r2SCAN+rVV10 predicts that GaCl3 adsorbed on amorphous HfO$_{2}$ with 6.7×10¹⁴ OH/cm² (1.19 nm² supercell) (remark: includes a surface proton's move; one patch of a glass that a learned potential made) has a minimum interatomic distance between Ga of the adsorbed molecule and O of the substrate surface of 1.84 angstrom, a minimum interatomic distance between Cl of the adsorbed molecule and Hf of the substrate surface of 3.04 angstrom, a minimum interatomic distance between Cl of the adsorbed molecule and H of the substrate surface of 2.13 angstrom, an adsorption-induced elongation of the molecule's longest-stretched Ga-Cl bond of 5 % and a sum of the Bader net atomic charges over the adsorbed molecule of -0.15 e. r2SCAN+rVV10 predicts that (dimethylamino)dimethyl(3,3,3-trifluoropropyl)silane adsorbed on bare TiN(100) slab (1.16 nm² supercell) has a minimum interatomic distance between N of the adsorbed molecule and Ti of the substrate surface of 2.56 angstrom, an adsorption-induced elongation of the molecule's longest-stretched Si-N bond of 3 % and a sum of the Bader net atomic charges over the adsorbed molecule of -0.12 e. transition-state theory on rev-vdW-DF2//r2SCAN+rVV10 predicts that bis(N,N'-diisopropylacetamidinato)manganese adsorbed on a full inhibitor layer of (dimethylamino)trimethylsilane (bound by SiMe3(NMe2) + H* → SiC3H9* + C2H7N; 2.8 per nm²) on amorphous SiO$_{2}$ with 4.1×10¹⁴ OH/cm² (supercell area 1.45 nm², p$_{gas}$ = 10 Pa) (remark: not checked against measurements; one patch of a glass that a learned potential made; the slab has a lower form; with estimated vibrations) has a log10(equilibrium coverage) of the molecularly adsorbed species at 250 °C, as a fraction of sites and with reactions neglected of -9.6.